First-principles data

compound & space group & case & functional & remark & result & experiment \\
\hline
Al3P2As & P3m1, No. 156 & - & DFT-LDA & - & hole eff. mass (directional harmonic avg.) 0.309 m_e; Hill-averaged shear modulus GH 45.20 GPa; Hill-averaged Young's modulus 115.2 GPa; C11 154.3 GPa; C12 55.20 GPa & - \\
BiMn2VO7 & Cm & +2% biaxial strain in the (001) plane & DFT (PBE) & doubtful & hole eff. mass (directional harmonic avg.) 1.425 m_e & - \\
InGa3Se4 & P3m1 & - & PBE+D3(BJ) & - & hole eff. mass (directional harmonic avg.) 0.171 m_e & - \\
SnCd2GeO6 & R3, No. 146 & - & revPBE & - & hole eff. mass (directional harmonic avg.) 2.064 m_e & - \\
Zr2HfO6 & P-3m1, No. 164 & - & rSCAN & - & hole eff. mass (directional harmonic avg.) 0.716 m_e & - \\
ordered AlAs0.5Sb0.5 & R3m, No. 160 & - & DFT (PBE) & - & hole eff. mass (directional harmonic avg.) 0.182 m_e; Hill-averaged shear modulus GH 33.03 GPa; Hill-averaged Young's modulus 82.83 GPa; C11 104.6 GPa; C12 33.30 GPa & - \\
LiCuIn2Te4 & I-4 & +3% biaxial strain in the (001) plane & optB88-vdW & - & hole eff. mass (directional harmonic avg.) 0.205 m_e & - \\
MoSSe & - & sheet, uniaxial strain εyy = -0.8%, y in-plane and ⊥ shortest lattice vector & GFN1-xTB (tight binding) & - & hole eff. mass (directional harmonic avg.) 1.490 m_e; E_strain 0.490 meV per atom; uniaxial membrane stress (negative in compression) -0.632 N/m & - \\
ordered Hf0.25Zr0.75O2 & C2/c, No. 15 & - & DFT (PBEsol) & doubtful & hole eff. mass (directional harmonic avg.) 1.676 m_e & - \\
ordered Hf0.5Zr0.5S2 & P3m1, No. 156 & - & LDA+SOC & - & hole eff. mass (directional harmonic avg.) 0.789 m_e & - \\
TlMoCs2F6 & Fm-3m, No. 225 & - & PW91 & doubtful & hole eff. mass (directional harmonic avg.) 8.697 m_e & - \\
W3MoS8 & Pmm2 & -0.5% biaxial strain in the (010) plane & PBE+D3(BJ) & - & hole eff. mass (directional harmonic avg.) 0.682 m_e; E_strain 0.914 meV per atom; average in-plane stress (tensile positive) -1.518 GPa & - \\
InYSc4N6 & Pm, No. 6 & - & r2SCAN meta-GGA & - & hole eff. mass (directional harmonic avg.) 0.458 m_e & - \\
MnCdSe2 & Pm, No. 6 & biaxially strained by +2% in the (100) plane & DFT-LDA & doubtful & hole eff. mass (directional harmonic avg.) 0.358 m_e & - \\
ordered GeS0.5Se0.5 & Pmn21, No. 31 & - & DFT (PBE) & - & hole eff. mass (directional harmonic avg.) 0.361 m_e & - \\
Ge2SiN4 & Cc, No. 9 & biaxially strained by +3% in the (100) plane & DFT-LDA & doubtful & hole eff. mass (directional harmonic avg.) 1.317 m_e & - \\
Ag2CuClBr2 & P3m1 & - & DFT (PBE) & doubtful: the gap is so narrow that the bands may be inverted & hole eff. mass (directional harmonic avg.) 1.116 m_e & - \\
Al5NP3As & Imm2 & - & r²SCAN+D3(BJ) & doubtful & hole eff. mass (directional harmonic avg.) 0.378 m_e & - \\
Sc2InGaO6 & P-3m1 & +1.6% biaxial strain in the (0001) plane, other dimensions held & DFT (PBEsol) & - & hole eff. mass (directional harmonic avg.) 0.638 m_e; E_strain 8.324 meV per atom; average in-plane stress (tensile positive) 6.832 GPa & - \\
BiSbGa2Te6 & - & sheet & DFT-LDA & - & hole eff. mass (directional harmonic avg.) 0.666 m_e & - \\
K2NiF4-type ZrSr2O4 & - & -1.6% uniaxial strain parallel to [001] & GLLB-SC & doubtful & hole eff. mass (directional harmonic avg.) 1.849 m_e & - \\
Sn2AgIrHf2 & R3m, No. 160 & +0.8% uniaxial strain parallel to [1-100] & SCAN & - & hole eff. mass (directional harmonic avg.) 0.381 m_e & - \\
ZnTe & - & biaxially strained by +2.4% in the (001) plane & r2SCAN meta-GGA & - & hole eff. mass (directional harmonic avg.) 0.222 m_e; E_strain 6.667 meV per atom; average in-plane stress (tensile positive) 1.538 GPa & unstrained ZnTe (zincblende, F-43m): hole mass = 0.6 m_e \\
ZnMg2O3 & Immm, No. 71 & biaxially strained by +4.5% in the (001) plane & GLLB-SC & doubtful & hole eff. mass (directional harmonic avg.) 2.978 m_e & - \\
MgSiN2 & R3m, No. 160 & constrained to the MgGeN2 lattice & PBE+D3(BJ) & doubtful & hole eff. mass (directional harmonic avg.) 0.791 m_e & - \\
ScAl3O6 & R3 & - & DFT (PBEsol) & doubtful & hole eff. mass (directional harmonic avg.) 1.020 m_e & - \\
KLaTi2O6 & Pmm2 & on the lattice of KLaHf2O6 & DFT (PBE) & doubtful & hole eff. mass (directional harmonic avg.) 1.571 m_e & - \\
Ti2La2O7 & Cmc21, No. 36 & - & DFT (PBEsol) & doubtful & hole eff. mass (directional harmonic avg.) 3.879 m_e & - \\
MgCdZn3S5 & R3m & - & PBE+D4 & - & hole eff. mass (directional harmonic avg.) 0.548 m_e & - \\
Cd6S5Se & P3m1, No. 156 & - & r2SCAN meta-GGA & - & hole eff. mass (directional harmonic avg.) 0.450 m_e & - \\
In2Pb3O5F2 & I4/mmm, No. 139 & - & DFT (PBE) & - & hole eff. mass (directional harmonic avg.) 0.797 m_e & - \\
Al3PAsSb & Cm, No. 8 & - & DFT (PBEsol) & doubtful & hole eff. mass (directional harmonic avg.) 0.406 m_e & - \\